Within PBEsol, GeAs2 in C2/m, #12 is found to have an electronic density of states near the Fermi level (within about 0.4 eV) of 0.424 states/eV per atom and a ΔE_mix vs. R-3m Ge and R-3m As of -29.22 meV/atom.
A neutral Zn vacancy (site 4 of 6) in Mg3Zn8Ga in Cm (36-atom cell) was studied in mTASK, where its electronic density of states near the Fermi level (within about 0.4 eV) equals 0.247 states/eV per atom.
Mg4RhGa in I4/mcm, #140 was studied in HSE06, where its electronic density of states near the Fermi level (within about 0.4 eV) equals 0.311 states/eV per atom.
Within PBEsol, a zinc atom occupying a palladium lattice site (Zn_Pd) in ScPd2Cu in P4/mmm, #123 (1 in 16) is found to have an electronic density of states near the Fermi level (within about 0.4 eV) of 0.484 states/eV per atom.
Within LDA, an indium atom occupying a titanium lattice site (In_Ti) in Ti2SnS6 in P-31m, #162 (1 in 6) is found to have an electronic density of states near the Fermi level (within about 0.4 eV) of 0.343 states/eV per atom.
SrPd2Bi in R-3m, #166 was studied in HSE06 (remark: doubtful), where its electronic density of states near the Fermi level (within about 0.4 eV) equals 0.360 states/eV per atom.
ScPtPd2 in P4/mmm was studied in BEEF-vdW, where its electronic density of states near the Fermi level (within about 0.4 eV) equals 0.675 states/eV per atom.
Hf6ZrNbN8 in P3m1 was studied in PBEsol, where its electronic density of states near the Fermi level (within about 0.4 eV) equals 0.260 states/eV per atom.